DFT results

| formula | symmetry | expt. | theory | formation enthalpy [eV/atom] |
|---|---|---|---|---|
| Sr-åkermanite (Sr2MgSi2O7) | P-42_1m | formation enthalpy -921.74 kcal/mol (298 K) | HSE06 | -3.10 |
| LuFe2O4 | R-3m | - | MS2 | -2.08 |
| Ba3Ho2P4S16 | Pbcn | - | B3LYP | -1.33 |
| BaV2O5(SeO3) | Pnma | - | HSE06+D3 | -2.19 |